Crystal & System & Theory & Remark & Result \\
\hline
*Si$_2$H$_6$ → *SiH$_3$SiH$_2$ + *H on Ru(0001) predosed with oxygen to 11.8 atoms nm⁻² & supercell area of 1.02 nm² & r²SCAN+rVV10//rev-vdW-DF2 & not checked against measurements; it may split as it lands & ΔE$_{rxn}$ (species adsorbed separately) -0.86 eV \\
SiOCH model surface of methylated a-SiO$_2$ (2.8 Si-CH$_3$/nm², 1.4 OH/nm²) & reaction O-H* + HfCp(NMe2)3 → O-Hf(NMe2)3* + CpH (HfCp(NMe2)3 = (cyclopentadienyl)tris(dimethylamido)hafnium), surface cell area 1.45 nm² & optB88-vdW//r²SCAN+rVV10 & not checked against measurements; one patch of a glass that a learned potential made; the slab may have a lower form & ΔE$_{rxn}$ (separated reactants → separated products) -1.06 eV \\